Calculated properties

Compound, Space group, Theory, Calculated E_gap [eV], expt.
C3H7N3O5, C2/c, GW (G₀W₀@r²SCAN), 8.55, -
Ni₃Se₄O₁₀Cl₂, C2/m, HSE06, 4.54, -
C₂H₁₂Cl₄N₆Zn, P1̄, HSE06, 6.34, -
RbUI2Br8, P-1, HSE06, 2.16, -
FrK₂I₃, P3̄m1, HSE06, 4.69, -
Cd₄SiSe₆, Cc, HSE06, 1.79, band gap 1.95 eV (monoclinic)
Fe2TiO4, C2/c, HSE06, 1.84, Fe2TiO4 (Fd-3m): band gap 2.12 eV
C₇H₁₁MnN₂O₄P, P2₁, HSE06, 3.25, -
CrFe₁₄Ir, Cmmm, r²SCAN, 0.00, -
Mn₄Rh₃Pt, R3̄m, r²SCAN, 0.00, -
TaSe, R3̄m, HSE06, 0.00, -
SrAg₂PdF₆, P2₁/c, r²SCAN, 1.51, -
Y₂ZrCo₉, R3̄m, r²SCAN, 0.00, -
CsPuVCl₆, P312, r²SCAN+U, 1.54, -
K₄Ac₃PuO₈, R3̄m, r²SCAN, 0.99, -
Mg2ZrSnO6, R3, HSE06, 5.83, -
CsCuS₃, C2/c, HSE06, 1.89, -
Sr₃MgPt₈, R3m, r²SCAN, 0.00, -
K₃CeU₃Te₈, R3̄m, HSE06, 0.00, -
Li3CeSb2, P-3m1, r²SCAN, 0.58, -
RbKPuBr₆, P3̄1c, r²SCAN+rVV10, 1.02, -
K₃BiTe₃, P2₁3, HSE06, 2.15, -
ordered TiI₀.₅Cl₂.₅, Amm2, HSE06, 2.40, -
RaSb₂F₁₂, C2, HSE06, 7.46, -
C5H6O6U, P21/c, HSE06, 4.66, -
Mg₄NiO₄(OH)₂, P3̄m1, HSE06, 5.13, -
γ-salt of tartar, -, HSE06, 5.76, -
TaMnRuSi, F-43m, HSE06, 0.61, -
Bi₂IrO₆, Pc, HSE06, 0.63, -
PaNpVO₆, P3̄1c, HSE06, 2.22, -
Ba₂MgTeO₆, Fm3̄m, r²SCAN, 2.91, -
Ta₂Mn₃Os, R3̄m, r²SCAN, 0.00, -